Calculated properties

| crystal | system | method | remark | transition level above the valence band top at -2% biaxial strain in the (001) plane (0/-1) [eV] |
|---|---|---|---|---|
| hexagonal GaN | substitutional Au on the Ga site (Au_{Ga}), most stable configuration of each charge state | hybrid DFT (HSE06) | a doubtful electronic state; it may have changed its form; not checked against measurements | 1.602 |